Calculated properties

Crystal & Symmetry & Theory & Wavelength of the reflectance dip [nm] & Reflectance at the dip minimum [%] \\
\hline
BaMgIn2Al & I-4m2 & r²SCAN & 530 & 54 \\